Simulation summary

formula, symmetry, method, remark, mixing enthalpy with respect to Pm MgCd2ZnO4 and Pm MgCd2ZnS4 [meV atom⁻¹]
MgCd2ZnS2O2, Pm, rMS-RPBEl, doubtful: it includes the strain energy of another functional's geometry, 6.080